Calculated properties

compound  space group  system  functional  atomic volume [Å³/atom]
RhPtO4  Cmmm  -1.5% uniaxial strain along [010]  MACE-MPA-0 (machine-learned potential)  11